Simulation summary

1. Ag2BiAlSe4 in Pmn21: r²SCAN+rVV10 Al-site V$_{zz}$ 0.87 ×10²¹ V/m², Al-site field-gradient asymmetry parameter 0.63, size of the Al NMR quadrupolar coupling C$_Q$ 3.07 MHz, highest Al NQR frequency 0.865 MHz
2. C$_{14}$H$_{10}$N$_2$Se in C2/c: r²SCAN+rVV10 N-site V$_{zz}$ -9.12 ×10²¹ V/m², N-site field-gradient asymmetry parameter 0.38, size of the N NMR quadrupolar coupling C$_Q$ 4.51 MHz, highest N NQR frequency 3.81 MHz, Se-site V$_{zz}$ 28.0 ×10²¹ V/m², Se-site field-gradient asymmetry parameter 0.89
3. Ca$_2$Ag$_2$Si in C2/c: DFT (r2SCAN) Ca-site V$_{zz}$ -0.92 ×10²¹ V/m², Ca-site field-gradient asymmetry parameter 0.68, size of the Ca NMR quadrupolar coupling C$_Q$ 0.909 MHz, highest Ca NQR frequency 0.185 MHz, Ag-site V$_{zz}$ 18.7 ×10²¹ V/m², Ag-site field-gradient asymmetry parameter 0.15
4. Zr4Cr in I4/m: DFT (r2SCAN) Zr-site V$_{zz}$ 1.86 ×10²¹ V/m², Zr-site field-gradient asymmetry parameter 0.39, size of the Zr NMR quadrupolar coupling C$_Q$ 7.91 MHz, highest Zr NQR frequency 2.31 MHz, Cr-site V$_{zz}$ -0.42 ×10²¹ V/m², Cr-site field-gradient asymmetry parameter 0.86